Compound & Case & Theory & Remark & Binding energy of the Ir 4f7/2 photoemission line (zero at the Fermi level, calibrated using one measured line) [eV] & Binding energy offset of the iridium 4f7/2 photoemission peak from the substrate's own peak [eV] \\
\hline
clean Ir(111) surface & surface Ir atom (bonded to 9 Ir, and to Si of the adsorbate; level with the adsorbate-free surface's top heavy atom; one of 2 alike) beside the adsorbed product of the step SiH2Cl* → SiH2* + Cl* (earlier: SiH2Cl2 dissociates at its bond to Cl), coverage 0.98 × 10¹⁴ cm⁻² & PBEsol ΔSCF on r2SCAN+rVV10 geometries & its lab check passed, but had no case like this; one H had left the Si atom beforehand, which the equation doesn't show; the product may have lower forms & 60.37 & -0.44 \\